HSE06 ΔSCF on r2SCAN+rVV10 geometries run on hydroxylated (1̄11) face of monoclinic-phase HfO₂ bearing 2.3 terminal and 2.3 bridging OH groups per square nanometer, C atom (bonded to H, C and N; 1.5 Å above the adsorbate-free surface's top heavy atom) of intact adsorbed imidazole, coverage 0.76 per nm² (remark: its lab check passed, but had no case like this) finished: core-level C 1s binding energy (from the vacuum level of the adsorbate-free surface, calibrated to one measured line) = 291.29 eV
HSE run on monoclinic Ga₂O₃, (Oᵢ–Sn_Ga) defect complex, in its lowest form at each charge (remark: not checked against measurements) finished: change in formation energy at a hydrostatic volume change of -1.5% (charge -1, Fermi level at the valence band top) = 213 meV, change in formation energy at a hydrostatic volume change of +1.5% (charge -1, Fermi level at the valence band top) = -207 meV, change in formation energy at -2% biaxial strain in the (001) plane (charge -1, Fermi level at the valence band top) = 357 meV, change in formation energy at +2% biaxial strain in the (001) plane (charge -1, Fermi level at the valence band top) = -415 meV, change in formation energy at -1% strain under uniaxial stress along [100] (charge -1, Fermi level at the valence band top) = -65 meV, change in formation energy at +1% strain under uniaxial stress along [100] (charge -1, Fermi level at the valence band top) = 64 meV